Co$_4$Ir$_4$Si$_3$Ge (#6) by DFT (PBEsol) => V/N 12 Å³/atom
ZrNi2Sb2 (I4/mmm) by MS-PBEl => V/N 18 Å³/atom
Au$_2$NaCs$_3$Sb$_2$ (#6) by DFT (PBEsol) (remark: without LO-TO splitting) => highest optical phonon frequency at Γ 183 cm^-1
AlSBr (#11) by evGW0@PBEsol => calculated direct band gap 5.657 eV
IrHfSi (#189) by MACE-MPA-0 (machine-learned potential) => bulk elastic modulus 230 GPa
AlCuNi (#74), at 4.5 GPa by hybrid DFT (HSE06) => V/N 12 Å³/atom
Sr3AsClBr2 (P4/mmm), -0.5% biaxial strain in the (001) plane by MACE-MPA-0 (machine-learned potential) => strain-induced change in total energy 0.465 meV per atom, average in-plane stress (tensile positive) -0.434 GPa
TaNbS4 (P-6m2) by r2SCAN+D3(BJ) => DOS within ~0.2 eV of E$_F$ 0.824 states/eV per atom